DFT results

crystal  symmetry  case  functional  remark  result
intermediate of the gas-phase ligand exchange MoCp2Cl2 + Al(CH3)3 → Mo(CH3)Cp2Cl + Al(CH3)2Cl  -  singlet, whose only reacting bonds are the old Al-C and the new Al-Cl, off the path  r²SCAN-D4//ωB97X-D3(BJ)  not checked against measurements; spin-contaminated  enthalpy at 298 K relative to the separated reactants 2.4 kJ/mol
BaTiO₃ (barium metatitanate)  P4mm, No. 99  brittle cleavage parallel to the (101) crystallographic plane, tetragonal perovskite structure, cleavage between atomic planes spaced 0.05 Å, O termination on each face  r²SCAN+rVV10 on r²SCAN geometries  not checked against measurements; in r2SCAN the structure is unstable, or nearly so, even before it's strained  peak traction (in rigid separation, estimated at r2SCAN's peak opening) 25.4 GPa
amorphous multicomponent oxide with In, Ga and Zn cations in a mole ratio of 3:2:1  -  In atom (with a share of the trapped electrons; neighbours O at 2.10, 2.16 and 2.29 Å; nearest metal In at 2.99 Å; 2.49 Å from the defect) at interstitial H (charge -1; as a hydroxyl; nearest metals In at 2.5 Å, In at 2.6 Å, Ga at 2.6 Å, In at 2.6 Å and In at 2.8 Å)  r²SCAN  not checked against measurements; a learned potential made the glass; it may ionize in a larger cell; metals trap two of the electrons, and in HSE06 such forms are almost never as stable as charge +1; without the cell's charged background, about 0.2 eV higher per unit of positive charge; with the core hole its sign may differ  initial-state In 1s binding-energy shift (relative to its element's mean in the defect-free film) 0.35 eV; initial-state In 1s binding-energy shift (relative to the same atom without the defect) 0.11 eV
vacant O site near the interface of SiO₂ on both polar faces of Al₀.₂₅Ga₀.₇₅N  -  5.9 Å into the amorphous SiO2 from interface 1, the metal face, (0001), of Al0.25Ga0.75N against SiO2, total charge 0, reaction: among the atoms of Si-Si + H2, a step that breaks H-H and forms Si-H and Si-H  HISS + transition-state theory with a kT/h prefactor  one path at one site in one model; a more direct path may be much lower; may include a change elsewhere in the stack; the reactants have a lower arrangement; not checked against measurements  log10 of the zero-point-corrected forward rate per second (at 125 °C) -7.2; log10 of the zero-point-corrected forward rate per second (at 400 °C) 1.2
α-cristobalite SiO2(101) with 4.9 single silanols per nm²  -  band of the Si-O stretch of OH bonded to Si (mixed with the bend of OH bonded to Si; motion of the slab's own bonds; 5 modes per cell) at the reacting site before the step O-H* + GaMe3 → O-GaMe2* + CH4, 1.6 nm² cell  r²SCAN+rVV10  not checked against measurements  infrared intensity (per cell, field normal to the surface) 370 km/mol
As on Ga's site with added H near the interface of Al2O3 on cation-terminated In0.5Ga0.5As(001)  -  9.3 Å from interface 2 on the In₀.₅Ga₀.₅As side, bottom cation-terminated In₀.₅Ga₀.₅As(001) surface in contact with Al₂O₃  HSE06  one site in one model  net spin moment (charge state -1) 0.00 μB
surface step Ir(acac)3* → Ir(CH₃C(O)CC(CH₃)O)(acac)2* + H* on a slab of Ir(111) carrying 3.7 preadsorbed NH per nm²  -  1.61 nm² cell, acac: acetylacetonate  harmonic transition-state theory on RPBE//rev-vdW-DF2  the layer has a lower arrangement that the search missed; the layer rearranges into a higher form than its reference, and a lower one may exist; the search may have missed a lower arrangement of the layer; may be too fast, as any rise to the separated fragments isn't counted; the reactant is unbound in this method, so this means little  log10 of the forward rate constant in s⁻¹ (200 °C) 7.6; log10 of the forward rate constant in s⁻¹ (300 °C) 8.6; log10 of the forward rate constant in s⁻¹ (400 °C) 9.3
C  Fd-3m  Na on C's site, charge -2, spin 1/2, about C3v symmetry, nucleus: C with 4 C at 1.54 to 1.56 Å, 3.83 Å from the atom with the most spin, mean of 3 alike  HSE06  -  isotropic ¹³C hyperfine coupling a 6.38 MHz; axial ¹³C hyperfine coupling b (A∥ = a + 2b) 0.55 MHz; net spin on the atom (in its Voronoi cell) 0.003 electrons; net s spin on the atom (in its PAW sphere) 0.001 electrons; net p spin on the atom (in its PAW sphere) 0.001 electrons
monoclinic hafnium(IV) oxide  -  Sn replacing Hf adjacent to C replacing O, at the O site with 4 Hf neighbors (average distance 2.20 Å), spin moment 2 μB in the 0 charge state and 1 μB in the -1 charge state, with the 0 charge state in a metastable structure  r²SCAN  one charge is never the lowest (negative U); such energies were too low in their lab check  vertical emission energy if radiative (electron capture at charge 0) 1.78 eV; vertical photoionization energy (electron release from charge -1) 3.62 eV
a Si vacancy with added 3 H near the interface of HfO2/SiO2 on Si(001)  -  3.0 Å into the Si from interface 1, the upper (001) face of Si against SiO2  HSE06  one site in one model; this method missed its lab check  isotropic Si-29 hyperfine coupling of the atom with the most spin (charge state 0) -279.4 MHz
amorphous In-Ga oxide (In:Ga = 1:2)  -  Ga atom (bonded to 5 O; 3.60 Å from the defect) at an O vacancy (charge +2; the missing O was bonded to 2 In and 1 Ga; nearest metals In at 1.6 Å, Ga at 2.6 Å, In at 2.6 Å, Ga at 3.1 Å and Ga at 3.6 Å)  HSE06 on r²SCAN geometries  such values missed their lab check; a learned potential made the glass; includes a lasting rearrangement of the glass  quadrupole coupling C_Q of ⁷¹Ga -12.0 MHz
Si2N2O  Cmc21  B on Si's site next to O on N's site, charge +1, spin 1/2, about C1 symmetry, nucleus: Si with 1 O at 1.61 Å and 3 N at 1.70 to 1.84 Å, 1.84 Å from the atom with the most spin  PBEsol on HSE06 geometries  the isotropic part lacks core polarization  isotropic ²⁹Si hyperfine coupling a 15.2 MHz; axial ²⁹Si hyperfine coupling b (A∥ = a + 2b) 0.15 MHz